{"formula": "amorphous indium-gallium oxide (1:1 In:Ga)", "case": "In atom (neighbours O at 2.07, 2.15, 2.16, 2.19 and 2.30 Å; nearest metal Ga at 3.08 Å; 4.47 Å from the defect) at interstitial H (charge 0; as H on metal; nearest metals Ga at 1.9 Å, Ga at 2.5 Å, In at 2.7 Å, Ga at 2.7 Å and In at 2.7 Å)", "xc": "r²SCAN", "remark": "a learned potential made the glass; this form is never the stable one in HSE06", "net s spin on the atom (in its PAW sphere) [electrons]": 0.003, "net p spin on the atom (in its PAW sphere) [electrons]": 0.004, "net d spin on the atom (in its PAW sphere) [electrons]": 0.001}
{"formula": "amorphous In-Zn oxide (In:Zn = 1:2)", "case": "Zn atom (neighbours O at 1.95, 1.96, 1.98 and 2.04 Å; nearest metal Zn at 2.74 Å; 3.92 Å from the defect) at an O vacancy holding one H (charge 0; as H on metal; the missing O was bonded to 4 Zn; nearest metals Zn at 1.7 Å, Zn at 1.8 Å, Zn at 2.3 Å, Zn at 3.2 Å and Zn at 3.4 Å)", "xc": "HSE06 on r2SCAN geometries", "remark": "a learned potential made the glass; this form is never the stable one in HSE06", "net s spin on the atom (in its PAW sphere) [electrons]": 0.000, "net p spin on the atom (in its PAW sphere) [electrons]": 0.002, "net d spin on the atom (in its PAW sphere) [electrons]": 0.009}